DFT results

| formula | space group | functional | result |
|---|---|---|---|
| Li<sub>3</sub>V<sub>5</sub>O<sub>8</sub> | C2/m | r²SCAN+U | conduction-band density-of-states effective mass 2.2 m_0; N<sub>c</sub> at room temperature 8.3e+19 cm^-3; energy offset of the next same-spin conduction band 0.49 eV; energy separation to the opposite-spin conduction band minimum 0.09 eV; hole mass 2.9 m_0; valence-band density-of-states effective mass 6.6 m_0 |
| Li<sub>5</sub>GaS<sub>4</sub> | P2<sub>1</sub>/m | r²SCAN | conduction-band density-of-states effective mass 0.62 m_0; N<sub>c</sub> at room temperature 1.2e+19 cm^-3; E<sub>CB2</sub> − E<sub>CB1</sub> 0.54 eV; hole mass 0.88 m_0; valence-band density-of-states effective mass 1.4 m_0; effective density of states in the valence band at room temperature 4.3e+19 cm^-3 |
| KGaTi<sub>2</sub>O<sub>6</sub> | C2/c | r²SCAN | conduction-band density-of-states effective mass 11 m_0; N<sub>c</sub> at room temperature 8.7e+20 cm^-3; E<sub>CB2</sub> − E<sub>CB1</sub> 0.30 eV; hole mass 6.4 m_0; valence-band density-of-states effective mass 12 m_0; effective density of states in the valence band at room temperature 1.1e+21 cm^-3 |
| Ba3MoO6 | C2/m | r²SCAN | conduction-band density-of-states effective mass 1.0 m_0; N<sub>c</sub> at room temperature 2.6e+19 cm^-3; E<sub>CB2</sub> − E<sub>CB1</sub> 0.67 eV; hole mass 2.0 m_0; valence-band density-of-states effective mass 2.0 m_0; effective density of states in the valence band at room temperature 7.1e+19 cm^-3 |